Computed values

V3AsN (space group Cmcm); DFT-PBEsol; shear elastic modulus: 81 GPa; elastic modulus: 217 GPa
UO3 (space group Pm-3m); r2SCAN+U; shear elastic modulus: 67 GPa; elastic modulus: 176 GPa
Mg36Ir17Au (space group P4/mmm); DFT (r2SCAN); shear elastic modulus: 53 GPa; elastic modulus: 131 GPa
Pu2Si3 (space group Cmcm); DFT (r2SCAN); shear elastic modulus: 60 GPa; elastic modulus: 146 GPa
η6-Cu5Sn4 (space group C2); DFT (r2SCAN); shear elastic modulus: 43 GPa; elastic modulus: 113 GPa
Sr8As5Br (space group I-4); r2SCAN+rVV10; shear elastic modulus: 25 GPa; elastic modulus: 61 GPa
Ti8O13 (space group R-3); DFT (r2SCAN); shear elastic modulus: 83 GPa; elastic modulus: 215 GPa
Tm2MnGe4O12 (space group Cmme); r2SCAN+U; shear elastic modulus: 63 GPa; elastic modulus: 164 GPa
La2SnSb (space group Cmcm); DFT (r2SCAN); shear elastic modulus: 29 GPa; elastic modulus: 73 GPa
K2In2Sb3 (space group P21/c); r2SCAN+rVV10; shear elastic modulus: 13 GPa; elastic modulus: 33 GPa
Y7Zr8RuN16 (space group P-1); DFT (r2SCAN); shear elastic modulus: 145 GPa; elastic modulus: 355 GPa
HfCu2Si2 (space group I4/mmm); DFT (r2SCAN); shear elastic modulus: 71 GPa; elastic modulus: 186 GPa
Ti7Nb8PdC16 (space group P-1); DFT (r2SCAN); shear elastic modulus: 182 GPa; elastic modulus: 449 GPa
ZnIn2SnO6 (space group R3); r2SCAN+rVV10; shear elastic modulus: 71 GPa; elastic modulus: 188 GPa
Sr9Ge5 (space group P63/m); DFT (r2SCAN); shear elastic modulus: 19 GPa; elastic modulus: 47 GPa
Ag2HgS2 (space group C2/m); r2SCAN+rVV10; shear elastic modulus: 11 GPa; elastic modulus: 29 GPa
Ru5Ir7 (space group Cm); DFT (r2SCAN); shear elastic modulus: 243 GPa; elastic modulus: 595 GPa
Sr2(CN2)F2 (space group Cmce); r2SCAN+rVV10; shear elastic modulus: 34 GPa; elastic modulus: 90 GPa
thortveitite-type In2Si2O7; DFT (r2SCAN); shear elastic modulus: 69 GPa; elastic modulus: 182 GPa
PdTeI (space group P42/mmc); r2SCAN+rVV10; shear elastic modulus: 18 GPa; elastic modulus: 45 GPa
Y3AlC3 (space group Pmma); r2SCAN+rVV10; shear elastic modulus: 56 GPa; elastic modulus: 138 GPa
ZrNbSb (space group Pnma); DFT (r2SCAN); shear elastic modulus: 68 GPa; elastic modulus: 176 GPa
Sc4NiRh3 (space group P4/mmm); DFT (r2SCAN); shear elastic modulus: 53 GPa; elastic modulus: 142 GPa
zinc-blende InN; DFT (r2SCAN); shear elastic modulus: 55 GPa; elastic modulus: 145 GPa
Ag12HgS6 (space group R-3); r2SCAN+rVV10; shear elastic modulus: 12 GPa; elastic modulus: 34 GPa
MnCr2O8 (space group P-3); r2SCAN+rVV10; shear elastic modulus: 28 GPa; elastic modulus: 65 GPa
La12Ni6Au (space group Im-3); DFT (r2SCAN); shear elastic modulus: 12 GPa; elastic modulus: 34 GPa
Hf15SiO32 (space group P1); DFT (r2SCAN); shear elastic modulus: 91 GPa; elastic modulus: 236 GPa
Zr4AlC3 (space group P63/mmc); DFT (r2SCAN); shear elastic modulus: 125 GPa; elastic modulus: 299 GPa
Cs2MgBr4 (space group Pnma); r2SCAN+rVV10; shear elastic modulus: 6 GPa; elastic modulus: 15 GPa
Mg8GaIr7F48 (space group R-3); DFT (r2SCAN); shear elastic modulus: 27 GPa; elastic modulus: 62 GPa
LiLa2Se3 (space group P-3m1); r2SCAN+rVV10; shear elastic modulus: 24 GPa; elastic modulus: 63 GPa